First-principles data

Task: estimate the DFT (r2SCAN) result for the (20$\bar{2}$1) surface of hexagonal IrMn$_{3}$ (space group P6$_{3}$/mmc).
Answer: γ$_{surf}$ 1.90 J/m^2

Task: estimate the DFT (r2SCAN) result for the (11$\bar{2}$) surface of monoclinic AsSe$_{2}$ (space group C2) (remark: may be polar).
Answer: γ$_{surf}$ 0.27 J/m^2

Q: What does DFT (r2SCAN) give for the (21$\bar{3}$1) surface of heazlewoodite-type Ni$_{3}$Se$_{2}$ (ISPIN = 1)?
A: The γ$_{surf}$ is 0.74 J/m^2.

Q: What does DFT (r2SCAN) give for the (10$\bar{1}$2) surface of hexagonal Nb$_{2}$Zr$_{3}$Ge$_{3}$ (space group P6$_{3}$/mcm)?
A: The γ$_{surf}$ is 2.08 J/m^2.

Q: What does DFT (r2SCAN) give for the (211) surface of tetragonal EuLi$_{2}$SiTe$_{4}$ (space group I$\bar{4}$2m)?
A: The γ$_{surf}$ is 0.36 J/m^2.

Q: What does DFT (r2SCAN) give for the (101) surface of L10-ordered GaMn?
A: The γ$_{surf}$ is 1.14 J/m^2.

Q: What does DFT (PBEsol) give for the (103) surface of La4SnBi2 (space group I-42d)?
A: The γ$_{surf}$ is 0.89 J/m^2.

Q: What does DFT (r2SCAN) give for the (100) surface of tetragonal CoLaSb$_{2}$ (space group P4/nmm)?
A: The γ$_{surf}$ is 0.91 J/m^2.

Q: What does DFT (r2SCAN) give for the (201) surface of monoclinic Sn$_{4}$InAg$_{3}$Ba$_{2}$ (space group C2)?
A: The γ$_{surf}$ is 0.61 J/m^2.

Q: What does DFT (r2SCAN) give for the (041) surface of orthorhombic In$_{5}$Mg$_{7}$ (space group Cmmm)?
A: The γ$_{surf}$ is 0.61 J/m^2.

Q: What does DFT (r2SCAN) give for the (10-11) surface of TbMn6Ge6 (space group P6/mmm)?
A: The γ$_{surf}$ is 1.35 J/m^2.

Task: estimate the r²SCAN+rVV10 result for the (112) surface of orthorhombic Pd$_{2}$Zr (space group Immm).
Answer: γ$_{surf}$ 2.02 J/m^2

Task: estimate the DFT (r2SCAN) result for the (110) surface of tetragonal Zn$_{2}$AgBO$_{4}$ (space group I$\bar{4}$2m).
Answer: γ$_{surf}$ 0.92 J/m^2

Q: What does r²SCAN+rVV10 give for the (10$\bar{1}$2) surface of 2H-CdI$_{2}$ (space group P$\bar{3}$m1)?
A: The γ$_{surf}$ is 0.23 J/m^2.

Task: estimate the r²SCAN+rVV10 result for the (100) surface of monoclinic SrSiN$_{2}$ (space group P2$_{1}$/c).
Answer: γ$_{surf}$ 0.84 J/m^2

Task: estimate the DFT (r2SCAN) result for the (20-21) surface of Sc3SiN2 (space group P63/mmc).
Answer: γ$_{surf}$ 1.53 J/m^2

Q: What does DFT (r2SCAN) give for the (010) surface of La2NiN (space group Cmcm) (no spin)?
A: The γ$_{surf}$ is 0.64 J/m^2.

Task: estimate the DFT (r2SCAN) result for the (001) surface of orthorhombic Nb$_{3}$GaO$_{9}$ (space group Pmc2$_{1}$) (remark: may be polar).
Answer: γ$_{surf}$ 0.71 J/m^2

Task: estimate the DFT (r2SCAN) result for the (110) surface of tetragonal Al$_{3}$NiMg (space group P4/mmm) (ISPIN = 1).
Answer: γ$_{surf}$ 1.16 J/m^2

Task: estimate the DFT (r2SCAN) result for the (11$\bar{2}$0) surface of rhombohedral Na$_{2}$Sb$_{4}$O$_{11}$ (space group R$\bar{3}$c).
Answer: γ$_{surf}$ 1.28 J/m^2

Task: estimate the DFT (r2SCAN) result for the (010) surface of Mn2CrO4 (space group C2/c).
Answer: γ$_{surf}$ 1.30 J/m^2

Task: estimate the DFT (r2SCAN) result for the (001) surface of monoclinic V$_{3}$Ti$_{4}$ (space group P2$_{1}$/m).
Answer: γ$_{surf}$ 2.03 J/m^2

Q: What does r²SCAN+rVV10 give for the (01$\bar{1}$2) surface of β-TeO$_{3}$?
A: The γ$_{surf}$ is 1.58 J/m^2.

Q: What does DFT (r2SCAN) give for the (201) surface of tetragonal CaNa$_{2}$P$_{4}$O$_{12}$ (space group P4/nbm) (remark: may be polar)?
A: The γ$_{surf}$ is 0.94 J/m^2.